First-principles data

| Compound | Theory | Remark | μ [D] |
|---|---|---|---|
| gaseous RuHCl4I | ωB97X-V | spin-contaminated; a species has a lower, rearranged form | 2.23 |